* Na2GeRuO6 (P1): r2SCAN maximum local moment m_max 0.94 Bohr magnetons, saturation magnetic polarisation Js 0.00 T, E(lowest non-FM order) − E(FM) -13 meV per magnetic atom